compound, space group, functional, remark, ΔH_mix relative to RuSi (P213) and RuGe (P213) [meV/atom]
Ru2SiGe, P21, optB86b-vdW, doubtful: it includes the strain energy of another functional's geometry, 15.28
ordered RuSi0.75Ge0.25, "R3, no. 146", N12, doubtful: it includes the strain energy of another functional's geometry, 7.515